Calculated properties

Task: estimate the r²SCAN+rVV10 result for the band of the C-H stretch of CH bonded to two C and Mo (2 modes per cell) at the reacting site after the step C5H5* → C5H4* + H* (earlier: Cp is adsorbed alone) on bare molybdenum (110) substrate (computational cell 1.1 nm² in area) (remark: not checked against measurements; the product may have lower forms).
Answer: per-cell infrared absorption intensity for light polarized normal to the surface 0.0 km/mol

Q: What does rev-vdW-DF2 give for the band of the Si-O stretch of OH bonded to Si (mixed with the motion of the slab's own bonds; the lower in wavenumber of 2 such; 4 modes per cell) at the reacting site before the step O-H* + Hf(NEtMe)4 → O-Hf(NEtMe)3* + HNEtMe on amorphous SiO₂ surface model (OH coverage = 4.1 nm⁻²) (computational cell 1.5 nm² in area) (remark: not checked against measurements; one small patch, and a learned potential made the glass)?
A: The per-cell infrared absorption intensity for light polarized normal to the surface is 250 km/mol.

Task: estimate the r²SCAN+rVV10 result for the band of the C-H stretch of CH bonded to two C (2 modes per cell) at the reacting site after the step Si-H* + Ir(acac)3 → Si-Ir(acac)2* + Hacac on Si(100)-(2×1)-H phase with all dimers doubly occupied as H–Si–Si–H (computational cell 1.2 nm² in area) (remark: not checked against measurements; the product may have lower forms).
Answer: per-cell infrared absorption intensity for light polarized normal to the surface 3.1 km/mol

Task: estimate the r²SCAN+rVV10 result for the band of the Hf-O stretch of OH bonded to two Hf (mixed with the bend of OH bonded to two Hf; the higher in wavenumber of 2 such; one mode per cell) at the reacting site after the step O-H* + HfBr4 → O-HfBr3* + HBr on hydroxylated monoclinic HfO₂(1̄11) slab carrying 2.3 bridging and 2.3 terminal OH groups per square nanometer (computational cell 1.3 nm² in area) (remark: not checked against measurements; the product may have lower forms; less sure, as it couples to atoms that were held).
Answer: per-cell infrared absorption intensity for light polarized normal to the surface 0.2 km/mol

Q: What does PBEsol give for the band of the antisymmetric C-H stretch of CH3 bonded to C (mixed with the antisymmetric C-H stretch of CH2 bonded to C and Zn; 2 modes per cell) at the reacting site after the step O-SiMe3* + ZnEt2 → O-ZnEt* + SiMe3Et (earlier: SiMe3(NMe2) binds at O-H and loses NMe2 as HNMe2) on hydroxylated α-Al₂O₃(0001) (15.3 bridging OH/nm²) (computational cell 1.4 nm² in area) (remark: not checked against measurements; another conformer than in r2SCAN+rVV10; the product may have lower forms; rough, from few k-points)?
A: The infrared band strength per cell, summed over the two in-plane axes is 9.4 km/mol.

Task: estimate the rev-vdW-DF2 result for the band of the skeletal bend at N bonded to two C and two Ga (mixed with the Ga-N stretch of N bonded to two C and two Ga; skeletal bend at Ga bonded to N and three O; one mode per cell) at the reacting site after the step SiMe3(NMe2) → SiMe3* + NMe2* on clean β-Ga₂O₃(010) surface (computational cell 1.4 nm² in area) (remark: not checked against measurements; the product may have lower forms).
Answer: per-cell infrared absorption intensity for light polarized normal to the surface 15 km/mol

Task: estimate the r²SCAN+rVV10 result for the band of the symmetric P-H stretch of PH2 bonded to P (one mode per cell) at the reacting site after the step PH3(g) + H* → PH2* + H2(g) (at a surface P atom; with one H on each dimer) on H-covered In₀.₅Ga₀.₅P(001) (2×2) (computational cell 1.3 nm² in area) (remark: not checked against measurements; the product may have lower forms).
Answer: per-cell infrared absorption intensity for light polarized normal to the surface 8.0 km/mol

Q: What does PBEsol give for the band of the Ge-S stretch of S bonded to Ge and Hf (mixed with the Hf-S stretch of S bonded to Ge and Hf; one mode per cell) at the reacting site after the step S-H* + HfCl4 → S-HfCl3* + HCl on Ge(100)-(2×1) surface made up of H–Ge–Ge–SH dimers with all SH groups on one side of the row (computational cell 1.3 nm² in area) (remark: not checked against measurements; the product may have lower forms; rough, from few k-points)?
A: The infrared band strength per cell, summed over the two in-plane axes is 31 km/mol.

Task: estimate the rev-vdW-DF2 result for the band of the Al-N stretch of NH2 bonded to Al (mixed with the motion of the slab's own bonds; the lower in wavenumber of 2 such; 5 modes per cell) at the reacting site before the step N-H* + MoO2Cl2 → N-MoO2Cl* + HCl on AlN(101̄0) with NH₂ and H coadsorbed one per site on all first-layer Al and N atoms respectively (computational cell 0.9 nm² in area) (remark: not checked against measurements).
Answer: per-cell infrared absorption intensity for light polarized normal to the surface 0.2 km/mol

Task: estimate the rev-vdW-DF2 result for the band of the umbrella of CH3 bonded to Si (3 modes per cell) at the reacting site before the step SiMe3* → SiMe2* + Me* (earlier: SiMe3(NMe2) dissociates at its bond to NMe2) on bare Ir(111) (1.0 nm² cell) (remark: not checked against measurements).
Answer: per-cell infrared absorption intensity for light polarized normal to the surface 2.1 km/mol

Task: estimate the rev-vdW-DF2 result for the band of the bend of OH bonded to Ga and In (the lower in wavenumber of 2 such; one mode per cell) at the reacting site after the step O-SiH2(NHtBu)* + H2O → O-SiH2(OH)* + tBuNH2 (earlier: SiH2(NHtBu)2 binds at O-H and loses NHtBu as tBuNH2) on amorphous InGaZnO₄ surface model (OH coverage = 6.9 nm⁻²) (computational cell 1.2 nm² in area) (remark: not checked against measurements; one small patch, and a learned potential made the glass; the product may have lower forms).
Answer: per-cell infrared absorption intensity for light polarized normal to the surface 4.7 km/mol

Q: What does PBEsol give for the band of the Mo-O stretch of O bonded to Mo (one mode per cell) at the reacting site after the step MoO2Cl2 → MoO2Cl* + Cl* on bare rutile TiO2(110) (1.1 nm² cell) (remark: not checked against measurements; the product may have lower forms)?
A: The per-cell infrared absorption intensity for light polarized normal to the surface is 70 km/mol.